Simulation summary

* NaLaScNbO6 (C2/m), uniaxially strained by +3% along [100], zero transverse strain: DFT (PBEsol) energy relative to the unstrained cell 8.411 meV/atom, uniaxial stress, positive in tension 7.240 GPa
* CoNiSi4 (P4/mmm), -1% strain applied along the [001] axis: GFN1-xTB (tight binding) energy relative to the unstrained cell 0.262 meV/atom, uniaxial stress, positive in tension -0.684 GPa
* nitratine (nitrate of soda), under biaxial strain of -3% in the (0001) plane, other dimensions fixed: DFT (PBE) energy relative to the unstrained cell 7.609 meV/atom, mean in-plane stress, positive in tension -2.777 GPa
* Pb2SSe, 2D form, under an in-plane biaxial strain of +0.5%: DFT (PBE) energy relative to the unstrained cell 0.396 meV/atom, mean in-plane stress, positive in tension 0.273 N/m
* CdZn2S3 (I-4m2), (001)-plane biaxial strain: +2%: PET-OMat-S (machine-learned potential) energy relative to the unstrained cell 3.864 meV/atom, mean in-plane stress, positive in tension 1.399 GPa
* Ca2Pb3Sn3 (P-4m2), (001)-plane biaxial strain: +1.5%: DFT (PBEsol) energy relative to the unstrained cell 1.997 meV/atom, mean in-plane stress, positive in tension 0.808 GPa
* beta-cuprous chloride, +1.6% strain applied along the [1-100] axis: DFT-LDA (remark: doubtful: it includes the strain energy of another functional's geometry) energy relative to the unstrained cell 3.469 meV/atom
* elemental selenium (Pm-3m), (001)-plane biaxial strain: +3.6%: MACE-MPA-0 (machine-learned potential) energy relative to the unstrained cell 19.13 meV/atom, mean in-plane stress, positive in tension 3.712 GPa
* BaSr3Si4N8 (Cm), (001)-plane biaxial strain: +1.5%: CHGNet 0.3.0 (machine-learned potential) energy relative to the unstrained cell 3.190 meV/atom, mean in-plane stress, positive in tension 2.282 GPa
* senarmontite (diantimony trioxide), (001)-plane biaxial strain: +1%: MACE-MPA-0+D3(BJ) (machine-learned potential) energy relative to the unstrained cell 0.478 meV/atom, mean in-plane stress, positive in tension 0.424 GPa
* β-tin elemental silicon (I4_1/amd), +2.4% strain applied along the [110] axis: PET-OMAD-S (machine-learned potential) energy relative to the unstrained cell 3.973 meV/atom, uniaxial stress, positive in tension 3.481 GPa
* AlGaNP (Pm), +0.75% shear strain between [001] and [100]: PET-OMat-S (machine-learned potential) energy relative to the unstrained cell 0.160 meV/atom, shear stress 0.394 GPa